Computed values

compound; case; theory; remark; ΔE_mix vs. isostructural 2D SnGeO4 and 2D SnGeSe4 [meV atom⁻¹]
Sn2Ge2Se5O3; sheet; PBE; doubtful: the cell and its end members may not have kept one structure; 167.8